Relaxed structures from a DFT study of CH2CN adsorbed on Hf/N-terminated HfN(100)

They can include metastable forms and reference structures, such as a clean host or a free molecule. Learned potentials proposed many of the starting structures, and made any amorphous part.

A slab (C2H2Hf40N41), relaxed in rev-vdW-DF2 with the first 40 atoms held:
85
Lattice="10.1277 0 0 0 10.1277 0 0 0 22.5" pbc="T T F"
N 0.01 0 6
Hf 5.074 0 6
N 3.048 1.013 6
Hf 8.112 1.013 6
Hf 1.023 2.026 6
N 6.087 2.026 6
Hf 4.061 3.038 6
N 9.125 3.038 6
N 2.035 4.051 6
Hf 7.099 4.051 6
Hf 0.01 5.064 6
N 5.074 5.064 6
Hf 3.048 6.077 6
N 8.112 6.077 6
N 1.023 7.089 6
Hf 6.087 7.089 6
N 4.061 8.102 6
Hf 9.125 8.102 6
Hf 2.035 9.115 6
N 7.099 9.115 6
Hf 0.01 0 8.265
N 5.074 0 8.265
Hf 3.048 1.013 8.265
N 8.112 1.013 8.265
N 1.023 2.026 8.265
Hf 6.087 2.026 8.265
N 4.061 3.038 8.265
Hf 9.125 3.038 8.265
Hf 2.035 4.051 8.265
N 7.099 4.051 8.265
N 0.01 5.064 8.265
Hf 5.074 5.064 8.265
N 3.048 6.077 8.265
Hf 8.112 6.077 8.265
Hf 1.023 7.089 8.265
N 6.087 7.089 8.265
Hf 4.061 8.102 8.265
N 9.125 8.102 8.265
N 2.035 9.115 8.265
Hf 7.099 9.115 8.265
Hf 5.075 0.003 10.526
Hf 8.114 1.008 10.527
Hf 1.032 2.039 10.532
Hf 4.048 3.046 10.531
Hf 7.101 4.048 10.527
Hf 0.033 5.073 10.531
Hf 3.024 6.071 10.53
Hf 6.086 7.091 10.528
Hf 9.14 8.094 10.535
Hf 2.025 9.099 10.534
N 0.013 0.004 10.557
N 3.046 1.008 10.557
N 6.083 2.028 10.553
N 9.13 3.043 10.558
N 2.035 4.052 10.572
N 5.067 5.067 10.558
N 8.119 6.072 10.558
N 1.023 7.087 10.564
N 4.056 8.097 10.557
N 7.104 9.112 10.553
Hf 0.008 0.003 12.71
Hf 3.052 1.008 12.709
Hf 6.087 2.024 12.708
Hf 9.119 3.035 12.707
Hf 5.081 5.063 12.707
Hf 8.102 6.077 12.706
Hf 4.071 8.106 12.705
Hf 7.099 9.115 12.709
N 1.02 2.018 12.839
N 4.068 3.034 12.839
Hf 2.043 4.031 12.838
N 10.116 5.059 12.788
N 3.069 6.085 12.787
Hf 1.019 7.099 12.841
N 9.119 8.101 12.847
N 2.042 9.117 12.846
N 5.075 0.002 12.851
N 8.113 1.01 12.852
N 7.102 4.048 12.851
N 6.084 7.089 12.852
N 1.933 4.358 15.114
C 1.562 5.471 15.297
C 1.122 6.79 15.31
H 0.118 6.918 15.736
H 1.843 7.495 15.741

A slab (C2H2Hf40N41), relaxed in rev-vdW-DF2 with the first 40 atoms held:
85
Lattice="10.1277 0 0 0 10.1277 0 0 0 22.5" pbc="T T F"
N 0.01 0 6
Hf 5.074 0 6
N 3.048 1.013 6
Hf 8.112 1.013 6
Hf 1.023 2.026 6
N 6.087 2.026 6
Hf 4.061 3.038 6
N 9.125 3.038 6
N 2.035 4.051 6
Hf 7.099 4.051 6
Hf 0.01 5.064 6
N 5.074 5.064 6
Hf 3.048 6.077 6
N 8.112 6.077 6
N 1.023 7.089 6
Hf 6.087 7.089 6
N 4.061 8.102 6
Hf 9.125 8.102 6
Hf 2.035 9.115 6
N 7.099 9.115 6
Hf 0.01 0 8.265
N 5.074 0 8.265
Hf 3.048 1.013 8.265
N 8.112 1.013 8.265
N 1.023 2.026 8.265
Hf 6.087 2.026 8.265
N 4.061 3.038 8.265
Hf 9.125 3.038 8.265
Hf 2.035 4.051 8.265
N 7.099 4.051 8.265
N 0.01 5.064 8.265
Hf 5.074 5.064 8.265
N 3.048 6.077 8.265
Hf 8.112 6.077 8.265
Hf 1.023 7.089 8.265
N 6.087 7.089 8.265
Hf 4.061 8.102 8.265
N 9.125 8.102 8.265
N 2.035 9.115 8.265
Hf 7.099 9.115 8.265
N 0.01 0.001 10.546
Hf 5.059 0.015 10.534
Hf 8.106 1.017 10.528
Hf 1.038 2.027 10.537
Hf 4.054 3.026 10.539
Hf 7.099 4.051 10.535
Hf 0.016 5.073 10.539
Hf 3.035 6.075 10.535
Hf 6.092 7.087 10.527
N 4.061 8.102 10.547
Hf 9.139 8.089 10.531
Hf 2.038 9.121 10.487
N 3.044 1.011 10.588
N 6.081 2.028 10.559
N 9.131 3.04 10.56
N 2.036 4.052 10.57
N 5.067 5.062 10.559
N 8.117 6.075 10.557
N 1.028 7.095 10.595
N 7.099 9.116 10.557
N 2.041 9.127 12.638
Hf 10.117 0.008 12.686
Hf 6.084 2.026 12.72
Hf 9.122 3.035 12.711
Hf 2.036 4.054 12.727
Hf 5.077 5.069 12.711
Hf 8.115 6.079 12.717
Hf 4.078 8.091 12.686
Hf 7.099 9.116 12.707
N 1.014 2.027 12.848
N 3.054 6.076 12.845
Hf 1.041 7.128 12.845
N 9.124 8.11 12.841
N 5.073 10.118 12.846
Hf 3.024 0.968 12.867
N 8.105 1.016 12.854
N 4.056 3.03 12.861
N 7.099 4.052 12.856
N 0.015 5.075 12.861
N 6.092 7.087 12.853
N 1.484 8.036 15.056
C 2.631 0.206 15.32
C 2.003 9.077 15.285
H 3.619 0.17 15.802
H 2.002 0.976 15.791
